- water-phase oxidation of Si-Si in the silicon model cluster Si(SiH₃)₃-SiH₃ by peroxyacetic acid with HF, +3 explicit H2O, [preassociated etchant] = 1 M, stepwise oxidation: ωB97M-V/C-PCM//B3LYP-D4 (remark: this method missed its lab check) Gibbs energy barrier at 25 °C (largest rise from the reactants or any minimum reached first) 127.7 kJ/mol, log10 of the Eyring rate per bond in s⁻¹ (25 °C, 1 mol/L of preassociated etchant) -9.6
- the aqueous cleavage of the Si-Cl bond of Si(SiH3)3-Cl (a cluster model of silicon after a halogen's etch) by water, 2 further explicit waters, in pure water, associative path: ωB97M-V/C-PCM//B3LYP-D4 (remark: this method missed its lab check) Gibbs energy barrier at 25 °C (largest rise from the reactants or any minimum reached first) 32.8 kJ/mol, log10 of the Eyring rate per bond in s⁻¹ (25 °C, in pure water) 7.0
- the aqueous cleavage of the Si-Si bond of SiH2(SiH3)-SiH3 (a cluster model of silicon) by HF2⁻, 2 further explicit waters, etchant at 1 mol/L, associative path: ωB97M-V/SMD//B3LYP-D4 (remark: this method missed its lab check) Gibbs energy barrier at 25 °C (largest rise from the reactants or any minimum reached first) 96.0 kJ/mol, log10 of the Eyring rate per bond in s⁻¹ (25 °C, 1 mol/L of etchant) -4.0, log10 of the second-order Eyring rate constant per bond in L mol⁻¹ s⁻¹ (25 °C, dilute limit) -4.0
- the aqueous cleavage of the Si-H bond of SiH2(GeH3)-H (a cluster model of SiGe) by F⁻ with NH4⁺, 3 further explicit waters, etchant at 1 mol/L, its parts already together, associative path: DLPNO-CCSD(T)/CBS//B3LYP-D4 plus ωB97M-V/SMD solvation (remark: this method missed its lab check) Gibbs energy barrier at 25 °C (largest rise from the reactants or any minimum reached first) 103.1 kJ/mol, log10 of the Eyring rate per bond in s⁻¹ (25 °C, 1 mol/L of preassociated etchant) -5.3
- water-phase oxidation of Si-Si in the silicon model cluster SiH(OH)₂-SiH₃ by peroxyacetic acid with HF, +3 explicit H2O, [preassociated etchant] = 1 M, stepwise oxidation: LC-ωPBE-D3(BJ)/SMD//B3LYP-D4 (remark: this method missed its lab check) Gibbs energy barrier at 25 °C (largest rise from the reactants or any minimum reached first) 85.5 kJ/mol, log10 of the Eyring rate per bond in s⁻¹ (25 °C, 1 mol/L of preassociated etchant) -2.2
- hydrolytic cleavage of the titanium–oxygen bond of the TiO₂ model compound Ti(OH)₃-OTi(OH)₃ by H2O in an aqueous medium, hydrolysis pathway, in pure water, 6 extra water molecules treated explicitly: ωB97M-V/SMD//B3LYP-D4 (remark: this method missed its lab check; the metal has fewer neighbors than in many solids, so may react far more easily than its film; the metal may hold too few waters; ωB97M-V's barriers on metals are below measured ones; forms with a further bridge, which can be much lower, were left out) Gibbs energy barrier at 25 °C (largest rise from the reactants or any minimum reached first) 33.4 kJ/mol, log10 of the Eyring rate per bond in s⁻¹ (25 °C, in pure water) 7.0
- SiH₂(SiH₃)-SiH₃ + HO₂⁻ reaction in water (Si–Si bond oxidation, silicon cluster model), alternative path (not the lowest found) via multi-step oxidation, 4 extra explicit waters, 1 M etchant: ωB97M-V/SMD//B3LYP-D4 (remark: this method missed its lab check) Gibbs energy barrier at 25 °C (largest rise from the reactants or any minimum reached first) 63.0 kJ/mol
- the aqueous cleavage of the Ge-O bond of Ge(OH)3-OSiH3 (a cluster model of SiGe's oxide) by oxalic acid, 3 further explicit waters, etchant at 1 mol/L, associative path: LC-ωPBE-D3(BJ)/SMD//B3LYP-D4 (remark: this method missed its lab check) Gibbs energy barrier at 25 °C (largest rise from the reactants or any minimum reached first) 54.8 kJ/mol, log10 of the Eyring rate per bond in s⁻¹ (25 °C, 1 mol/L of etchant) 3.2
- aqueous-phase scission of the silicon–nitrogen bond in Si(NH₂)₃-N(CH₃)SiH₃ (a molecular model for SiCN) by H₃PO₄, explicit solvation by 3 further H2O, 1 mol dm⁻³ etchant, by an associative mechanism: PBE0-D3(BJ)/SMD//B3LYP-D4 (remark: this method missed its lab check; probably overstates the barrier, as another protonated group would leave first; ωB97M-V's Si-N barriers are far below those from measured etch rates) Gibbs energy barrier at 25 °C (largest rise from the reactants or any minimum reached first, even off the path) 50.7 kJ/mol, log10 of the Eyring rate per bond in s⁻¹ (25 °C, 1 mol/L of etchant) 3.9
- aqueous Zr(OH)₃-OZr(OH)₃ + HF₂⁻ reaction (Zr–O cleavage, ZrO₂ cluster model), etchant at 1 mol/L, no additional explicit waters, path with prior binding of the new group to the metal: r2SCAN-D4/SMD//B3LYP-D4 (remark: this method missed its lab check; the metal has fewer neighbors than in many solids, so may react far more easily than its film; the metal may hold too few waters; with so few waters the barrier may be far off; ωB97M-V's barriers on metals are below measured ones; forms with a further bridge, which can be much lower, were left out) Gibbs energy barrier at 25 °C (largest rise from the reactants or any minimum reached first) 61.5 kJ/mol, log10 of the Eyring rate per bond in s⁻¹ (25 °C, 1 mol/L of etchant) 2.0
- the aqueous cleavage of the Ti-O bond of Ti(OH)3-OSi(OH)3 (a cluster model of a silicate of Ti) by HCl, 3 further explicit waters, etchant at 1 mol/L, its parts already together, a path on which the metal first binds the new group: r2SCAN-D4/SMD//B3LYP-D4 (remark: this method missed its lab check; the metal has fewer neighbors than in many solids, so may react far more easily than its film; the metal may hold too few waters; ωB97M-V's barriers on metals are below measured ones; forms with a further bridge, which can be much lower, were left out) Gibbs energy barrier at 25 °C (largest rise from the reactants or any minimum reached first) 40.2 kJ/mol, log10 of the Eyring rate per bond in s⁻¹ (25 °C, 1 mol/L of preassociated etchant) 5.7
- aqueous cleavage of the Si-O bond of Si(OH)-O at a corner of the cube Si8O12, whose other corners bear H (a cluster model of SiO2) by HF, explicit solvation by 3 further H2O, 1 mol dm⁻³ etchant, by an associative mechanism: r2SCAN-D4/SMD//B3LYP-D4 (remark: this method missed its lab check) Gibbs energy barrier at 25 °C (largest rise from the reactants or any minimum reached first) 54.8 kJ/mol, log10 of the Eyring rate per bond in s⁻¹ (25 °C, 1 mol/L of etchant) 3.2
- the aqueous cleavage of the Si-O bond of Si(OH)3-OAl(OH)2(H2O) (a cluster model of a silicate of Al) by acid hydrolysis with H3O⁺, 3 further explicit waters, etchant at 1 mol/L, associative path: ωB97M-V/C-PCM//B3LYP-D4 (remark: this method missed its lab check; the metal has fewer neighbors than in many solids, so may react far more easily than its film; the metal may hold too few waters; forms with a further bridge, which can be much lower, were left out) Gibbs energy barrier at 25 °C (largest rise from the reactants or any minimum reached first) 81.3 kJ/mol, log10 of the Eyring rate per bond in s⁻¹ (25 °C, 1 mol/L of etchant) -1.5
- OH⁻-induced rupture of the Si–Si bond in the model SiGe cluster Si(OH)₃-Si(GeH₃)₃ in water, explicit solvation by 3 further H2O, 1 mol dm⁻³ etchant, by an associative mechanism: ωB97M-V/C-PCM//B3LYP-D4 (remark: this method missed its lab check) Gibbs energy barrier at 25 °C (largest rise from the reactants or any minimum reached first) 52.0 kJ/mol, log10 of the Eyring rate per bond in s⁻¹ (25 °C, 1 mol/L of etchant) 3.7
- aqueous-phase scission of the gallium–oxygen bond in GaF₂(H₂O)-OGa(OH)₂(H₂O) (a molecular model for Ga₂O₃) by HF, 3 extra explicit H2O, [etchant] = 1 M, incoming ligand coordinates to the metal first: PBE0-D3(BJ)/SMD//B3LYP-D4 (remark: this method missed its lab check; the metal has fewer neighbors than in many solids, so may react far more easily than its film; the metal may hold too few waters; ωB97M-V's barriers on metals are below measured ones; forms with a further bridge, which can be much lower, were left out) Gibbs energy barrier at 25 °C (largest rise from the reactants or any minimum reached first) 28.4 kJ/mol, log10 of the Eyring rate per bond in s⁻¹ (25 °C, 1 mol/L of etchant) 7.8
- SiH(SiH₃)F-SiH₃ + HO₂⁻ reaction in water (Si–Si bond oxidation, silicon cluster model), stepwise oxidative pathway, 1 M etchant, 3 added explicit waters: LC-ωPBE-D3(BJ)/SMD//B3LYP-D4 (remark: this method missed its lab check; another of the molecules may react from a side branch more easily) Gibbs energy barrier at 25 °C (largest rise from the reactants or any minimum reached first) 49.1 kJ/mol
- the aqueous cleavage of the Ge-Ge bond of GeH2(GeH3)-GeH3 (a cluster model of germanium) by F⁻, 2 further explicit waters, etchant at 1 mol/L, direct path with no adduct: PBE0-D3(BJ)/SMD//B3LYP-D4 (remark: this method missed its lab check; ωB97M-V's barriers for Ge and SiGe are far above those from measured etch rates) Gibbs energy barrier at 25 °C (largest rise from the reactants or any minimum reached first) 146.1 kJ/mol, log10 of the Eyring rate per bond in s⁻¹ (25 °C, 1 mol/L of etchant) -12.8
- cleavage of the Ge–H bond in the SiGe cluster model Ge(GeH₃)(SiH₃)₂-H by aqueous F⁻, reactants plus 3 explicit H2O, etchant conc. 1 M, direct non-adduct route: PBE0-D3(BJ)/SMD//B3LYP-D4 (remark: this method missed its lab check; ωB97M-V's barriers for Ge and SiGe are far above those from measured etch rates) Gibbs energy barrier at 25 °C (largest rise from the reactants or any minimum reached first) 181.2 kJ/mol, log10 of the Eyring rate per bond in s⁻¹ (25 °C, 1 mol/L of etchant) -19.0
- aqueous Si(CH₃)₂(NH₂)-NHSiH₃ + H₂F₃⁻ reaction (Si–N cleavage, SiCN cluster model), 3 additional explicit water molecules, 1 M etchant, associative pathway, not the lowest path found: r2SCAN-D4/SMD//B3LYP-D4 (remark: this method missed its lab check; ωB97M-V's Si-N barriers are far below those from measured etch rates) Gibbs energy barrier at 25 °C (largest rise from the reactants or any minimum reached first) 50.3 kJ/mol
- SiHF₂-SiH₃ + ClO⁻ reaction in water (Si–Si bond oxidation, silicon cluster model), stepwise oxidative pathway, 1 M etchant, 3 added explicit waters: ωB97M-V/SMD//B3LYP-D4 (remark: this method missed its lab check; another path, with a much lower barrier, may be taken instead; a deeper minimum may come first, from which it would be higher; rough, as its top isn't a saddle; only the oxidant's O transfer was searched, and its Cl transfer may be much faster) Gibbs energy barrier at 25 °C (largest rise from the reactants or any minimum reached first) 32.8 kJ/mol, log10 of the Eyring rate per bond in s⁻¹ (25 °C, 1 mol/L of etchant) 7.0, log10 of the second-order Eyring rate constant per bond in L mol⁻¹ s⁻¹ (25 °C, dilute limit) 7.0
- aqueous cleavage of the Si-Si bond of SiH-Si at a corner of a ten-atom cage cut from silicon and capped with H, as on a (111) face (a cluster model of silicon) by HF with H3O⁺, 3 additional explicit water molecules, 1 M preassociated etchant, direct pathway without adduct formation: PBE0-D3(BJ)/SMD//B3LYP-D4 (remark: this method missed its lab check) Gibbs energy barrier at 25 °C (largest rise from the reactants or any minimum reached first) 161.5 kJ/mol, log10 of the Eyring rate per bond in s⁻¹ (25 °C, 1 mol/L of preassociated etchant) -15.5
- the aqueous cleavage of the Si-H bond of SiH3-H by water (helped by H3PO4), 3 further explicit waters, etchant at 1 mol/L, direct path with no adduct: LC-ωPBE-D3(BJ)/SMD//B3LYP-D4 (remark: this method missed its lab check) Gibbs energy barrier at 25 °C (largest rise from the reactants or any minimum reached first) 125.9 kJ/mol, log10 of the Eyring rate per bond in s⁻¹ (25 °C, 1 mol/L of etchant) -9.3
- the aqueous cleavage of the Al-N bond of AlF2(H2O)-NHAl(OH)2(H2O) (a cluster model of AlN) by HF, 3 further explicit waters, etchant at 1 mol/L, a path on which the metal first binds the new group: LC-ωPBE-D3(BJ)/SMD//B3LYP-D4 (remark: this method missed its lab check; the metal has fewer neighbors than in many solids, so may react far more easily than its film; the metal may hold too few waters; ωB97M-V's barriers on metals are below measured ones; forms with a further bridge, which can be much lower, were left out) Gibbs energy barrier at 25 °C (largest rise from the reactants or any minimum reached first) 49.2 kJ/mol, log10 of the Eyring rate per bond in s⁻¹ (25 °C, 1 mol/L of etchant) 4.2
- the aqueous cleavage of the Si-N bond of Si(NH2)2(OH)-NHSiH3 (a cluster model of silicon nitride) by water, 1 further explicit water, in pure water, associative path: r2SCAN-D4/SMD//B3LYP-D4 (remark: this method missed its lab check; ωB97M-V's Si-N barriers are far below those from measured etch rates) Gibbs energy barrier at 25 °C (largest rise from the reactants or any minimum reached first) 56.5 kJ/mol, log10 of the Eyring rate per bond in s⁻¹ (25 °C, in pure water) 2.9